DFT results

Within r2SCAN, SnSi7 (P3m1) is found to have a volume per atom of 21.8 A^3/atom. Within r2SCAN, WZr3C4 (Amm2) (remark: without LO-TO splitting) is found to have a highest Γ-point phonon frequency of 733 1/cm. Within PBEsol, PdPt5 (Cmmm, no. 65) is found to have a density of states within about 0.2 eV of the Fermi energy of 1.775 states/eV per atom. BaAu2Ga2 (I4/mmm) (+0.75% uniaxial strain along [001]) was studied in PBEsol, where its theoretical bandgap equals 0.00 eV. RhCu2Al (P4mm) was studied in PET-OMat-S (machine-learned potential), where its volume per atom equals 12.9 A^3/atom. Within r2SCAN+SOC, Ru7Ag (P4/mmm, no. 123) (in the unit cell of AgCu7) is found to have a theoretical bandgap of 0.00 eV. Within r2SCAN, BePbSSe (R3m) is found to have a volume per atom of 26.0 A^3/atom. Within r2SCAN, YFCl2 (C2/c, no. 15) is found to have a mean electronic dielectric constant ε∞ of 3.251 and a static refractive index n(0) averaged over directions of 1.803. ZnSrSi3 (I4mm, no. 107) was studied in r2SCAN, where its density of states within about 0.2 eV of the Fermi energy equals 0.279 states/eV per atom, its polarization-averaged intraband plasma energy equals 6.519 eV, its free-carrier plasma energy in the ab plane equals 7.820 eV, its ωp ∥ c equals 2.284 eV, its direction-averaged ρλ equals 12.95 10⁻¹⁶ Ω m² and its ρλ figure of merit for basal-plane transport equals 9.242 10⁻¹⁶ Ω m². V5Al (Cmmm) was studied in MS-B86bl, where its volume per atom equals 13.7 A^3/atom. Experiment gives unstrained Fe3O4 (Fd-3m) an ordered moment of 3.6 μB (single crystal, for Fe, 298 K, B (octahedral) site, possibly 1.2% Ti, room temperature uncertain). inverse spinel ferrosoferric oxide (+3% uniaxial deformation along [001]) was studied in HSE06, where its density of states within about 0.4 eV of the Fermi energy equals 0.188 states/eV per atom, its spin polarization P close to the Fermi level equals -100 %, its largest atomic spin magnetic moment equals 4.009 μ_B, its elastic strain energy equals 3.962 meV/atom and its tension-positive uniaxial stress equals 4.551 GPa. cubic magnesium peroxide was studied in WC, where its frequency of the lowest Γ-point optical mode (negative values denote imaginary frequencies) equals 214.8 1/cm. Within PBEsol, Ti2Ru3Ga (P4/mmm) is found to have a compression modulus of 233 GPa. In experiments on ScAlO3 (perovskite, Pnma), the shear modulus is 140 GPa (isotropic aggregate). ScAlO3 (R3c) was studied in PBEsol, where its harmonic average of the effective mass of holes over crystal directions equals 1.096 m₀, its Voigt–Reuss–Hill shear modulus equals 103.3 GPa, its E_VRH equals 262.4 GPa, its elastic stiffness coefficient c11 equals 382.5 GPa, its elastic stiffness coefficient c12 equals 177.3 GPa and its elastic stiffness coefficient c13 equals 99.27 GPa. WLuN3 (Pm, no. 6) was studied in rev-vdW-DF2, where its harmonic average of the effective mass of holes over crystal directions equals 0.458 m₀. Within r2SCAN, BaBO3 (P1, no. 1) (at 1.5 GPa) (remark: without LO-TO splitting) is found to have a highest Γ-point phonon frequency of 1425 1/cm. Within LDA, BeSrSbH (P3m1, no. 156) (-3% uniaxial deformation along [0001]) is found to have a theoretical bandgap of 1.31 eV. Within PBEsol, Ga2CuIr2CoTi2 (P-4m2, no. 115) (remark: without LO-TO splitting) is found to have a highest Γ-point phonon frequency of 298 1/cm. Within MACE-MPA-0 (machine-learned potential), ScRu3C (Pm-3m) is found to have a volume per atom of 13.6 A^3/atom. SnPbSi2 (R3m) was studied in PBEsol, where its density ρ equals 5.658 g/cm³, its mean nearest-neighbour distance equals 2.547 Å, its lattice parameter a equals 4.254 Å, its lattice parameter c equals 42.94 Å, its mean separation ⟨d⟩ between silicon and its 4 closest neighbors equals 2.553 Å and its mean separation ⟨d⟩ between lead and its 4 closest neighbors equals 2.742 Å. Within PBEsol, Pt2TiLaGe2 (P-3m1, no. 164) is found to have a theoretical bandgap of 0.00 eV. Ti2LaSrO6 (I-42m, no. 121) was studied in r2SCAN, where its volume per atom equals 12.0 A^3/atom. GaAuTe2 (I-42d, no. 122) was studied in vdW-DF2, where its volume per atom equals 34.6 A^3/atom. MgNiPd2 (P4/mmm) was studied in HSE06, where its frequency of the lowest Γ-point optical mode (negative values denote imaginary frequencies) equals 71.67 1/cm.